## the reaction Ru(C2H5)Cp(CO)2* → RuCp(CO)2* + C2H5* on Ru(10-15) precovered with 8.9 O per nm², 1.69 nm² cell
harmonic transition-state theory on r2SCAN+rVV10//rev-vdW-DF2 results
remark: the same calculation in rev-vdW-DF2 missed its lab check on clean surfaces' barriers; the layer rearranges into a higher form than its reference, and a lower one may exist; the layer has a lower arrangement that the search missed; the program warned about an electronic state; the search may have missed a lower arrangement of the layer; may be too fast, as any rise to the separated fragments isn't counted
log10(k_1/s⁻¹), forward step, T = 200 °C: 4.8
log10(k_1/s⁻¹), forward step, T = 300 °C: 6.4
log10(k_1/s⁻¹), forward step, T = 400 °C: 7.6

## CHCCCHCHO* + O* → CHCCCHCO* + OH* on Ir(100)
harmonic transition-state theory on rev-vdW-DF2 results
remark: this method missed its lab check on barriers
log10 of the forward rate constant in s⁻¹ at 200 °C, per site at unit coverages: 2.6
log10 of the forward rate constant in s⁻¹ at 300 °C, per site at unit coverages: 4.4
log10 of the forward rate constant in s⁻¹ at 400 °C, per site at unit coverages: 5.7

## step Rh(1,3-CHD)* ⟶ Rh* + 1,3-CHD* on the (100) surface of Rh, chd: 1,3-cyclohexadiene
harmonic transition-state theory on optB88-vdW//rev-vdW-DF2 results
remark: the same calculation in rev-vdW-DF2 missed its lab check on barriers; the barrier may be far too high, as the path may not begin at the reactant's lowest pose; DFT didn't follow the whole path
log10(k_1/s⁻¹), forward step, T = 200 °C: -3.8
log10(k_1/s⁻¹), forward step, T = 300 °C: -0.7
log10(k_1/s⁻¹), forward step, T = 400 °C: 1.4
log10 k_b (s⁻¹ per site, unit coverages) at 300 °C: -1.8

## reaction MoCp(CO)2(NO)* → MoCp(CO)2* + NO* on Mo(110) precovered with 6.8 O per nm², in-plane cell area 1.75 nm²
harmonic transition-state theory on optB88-vdW//rev-vdW-DF2 results
remark: the same calculation in rev-vdW-DF2 missed its lab check on clean surfaces' barriers; an adsorbed state may be short-lived; only an estimate, as no saddle converged; may be too fast, as any rise to the separated fragments isn't counted
log10(k_1/s⁻¹), forward step, T = 200 °C: 2.2
log10(k_1/s⁻¹), forward step, T = 300 °C: 4.1
log10(k_1/s⁻¹), forward step, T = 400 °C: 5.5